With r2SCAN meta-GGA, we obtain for tetragonal Ca₄P₂O in No. 139 a cell volume per atom of 21.6 A^3/atom.

Calculations on the (001) surface of Ti5NbFe4 in P4/mmm with the study of adsorption in BEEF-vdW (on RPBE's structures) yield a σ_BEEF-vdW(ΔE_ads(H)) of 0.09 eV, a Bayesian error estimate for the OH adsorption energy (BEEF-vdW) of 0.24 eV and a σ_BEEF-vdW(ΔE_ads(H) − ΔE_ads(OH)) of 0.15 eV.

Calculations on the (301) surface plane of tetragonal Cu₈Si in No. 139 with r2SCAN meta-GGA (remark: on (301), C next to Cu, O to Si, at a higher saddle than the lowest, with the bond at 1.23 Å) yield a CO₂ dissociation TS energy (r2SCAN) of 1.08 eV.

With r2SCAN meta-GGA, we obtain for cubic BaTaO₃ in No. 221 a G of 101 GPa and a Young's modulus (Y) of 258 GPa.

With r2SCAN meta-GGA, we obtain for the (101̄) surface plane of monoclinic Mg₂RhSi₂ in No. 12 a work function φ of 4.18 eV.

With r2SCAN meta-GGA, we obtain for hexagonal TiSi₂ in No. 181 (without spin polarization) a formation energy of -0.51 eV atom⁻¹. Experiment gives TiSi2 (Fddd) a formation enthalpy of -42.9 kcal/mol (298 K).

Calculations on the (010) surface of Cs2NiAs2 in Cmcm (no spin) with r2SCAN meta-GGA yield a specific surface energy of 0.17 J/m2.

With the study of doping limits (r2SCAN, against HSE06's band edges), we obtain for cubic TlPd₃O₄ in No. 225 an n-type dopability limit below the conduction-band minimum (CBM) of 0.406 eV and a p-type doping limit above the VBM of -0.16 eV.

With r2SCAN meta-GGA, we obtain for the (110) surface plane of monoclinic Ag₂MgSiSe₃S in No. 7 a specific surface energy of 0.29 J/m2.

Calculations on the C interstitial in orthorhombic Mg₂Ag₃Ga in No. 65 with r2SCAN meta-GGA yield an effective volume of one added carbon atom of 10.2 Å^3 and a Δμ_tot of the cell upon incorporation of a single C atom of 0.00 μ_B.

Calculations on B2 CoGa (without spin polarization) with r2SCAN meta-GGA yield a crystal density of 9.29 g/cm^3, an E_coh per atom of 3.94 eV atom⁻¹ and a DOS at the Fermi level of 0.48 per eV per atom.

With r2SCAN+rVV10, we obtain for NdDyTe2 in R3m a cell volume per atom of 30.2 A^3/atom.